DFT results

Calculations on the reaction Mo(PhEt)2* → Mo(PhEt)* + PhEt* on Mo(110) precovered with 1.1 PhEt per nm² (1.75 nm² cell, PhEt: ethylbenzene) with harmonic transition-state theory on RPBE//rev-vdW-DF2 (remark: only an estimate, as no saddle converged; may be too fast, as any rise to the separated fragments isn't counted; the reactant is unbound in this method, so this means little) yield a decadic logarithm of the forward rate coefficient in s⁻¹ at 200 °C of 1.6, a decadic logarithm of the forward rate coefficient in s⁻¹ at 300 °C of 3.4 and a decadic logarithm of the forward rate coefficient in s⁻¹ at 400 °C of 4.6. With harmonic transition-state theory on r2SCAN+rVV10//rev-vdW-DF2, we obtain for the surface step CHCCHCHCHCC* + O* → CCCHCHCHCC* + OH* on the (100) face of rhodium (remark: the same calculation in rev-vdW-DF2 missed its lab check on barriers) a 200 °C forward rate constant per site at unit coverages, log10(k/s⁻¹) of -1.2, a 300 °C forward rate constant per site at unit coverages, log10(k/s⁻¹) of 1.3, a 400 °C forward rate constant per site at unit coverages, log10(k/s⁻¹) of 3.0 and a log10 of the backward rate constant in site⁻¹ s⁻¹ at 300 °C and unit coverages of 3.2. With harmonic transition-state theory on r2SCAN+rVV10//rev-vdW-DF2, we obtain for H2O* + O* → 2 OH* on Ru(10-15) with 8.9 O·nm⁻² preadsorbed (1.35 nm² of surface per periodic cell) (remark: the same calculation in rev-vdW-DF2 missed its lab check on clean surfaces' barriers; the layer rearranges into a higher form than its reference, and a lower one may exist; the search may have missed a lower arrangement of the layer) a 200 °C forward rate constant per site at unit coverages, log10(k/s⁻¹) of 11.1, a 300 °C forward rate constant per site at unit coverages, log10(k/s⁻¹) of 11.4, a 400 °C forward rate constant per site at unit coverages, log10(k/s⁻¹) of 11.6 and a log10 of the backward rate constant in site⁻¹ s⁻¹ at 300 °C and unit coverages of 9.1. With harmonic transition-state theory on rev-vdW-DF2, we obtain for the surface step C2H2* + O* → CHC* + OH* on the (100) face of iridium (remark: this method missed its lab check on barriers) a 200 °C forward rate constant per site at unit coverages, log10(k/s⁻¹) of 0.0, a 300 °C forward rate constant per site at unit coverages, log10(k/s⁻¹) of 2.3, a 400 °C forward rate constant per site at unit coverages, log10(k/s⁻¹) of 3.9 and a log10 of the backward rate constant in site⁻¹ s⁻¹ at 300 °C and unit coverages of 3.6. With harmonic transition-state theory on optB88-vdW//rev-vdW-DF2, we obtain for Al/Ru-terminated RuAl(110): Al(Me-amd)(CH3)2* -> Al(CH3)2* + Me-amd* (Me-amd: N,N'-dimethylacetamidinate) (remark: the same calculation in rev-vdW-DF2 missed its lab check on barriers; further bonds break past the saddle) a decadic logarithm of the forward rate coefficient in s⁻¹ at 200 °C of 11.6, a decadic logarithm of the forward rate coefficient in s⁻¹ at 300 °C of 11.9, a decadic logarithm of the forward rate coefficient in s⁻¹ at 400 °C of 12.0, a log10 of the backward rate constant in site⁻¹ s⁻¹ at 300 °C and unit coverages of 9.3 and a reactive sticking coefficient at 300 °C (log10) of 0.0.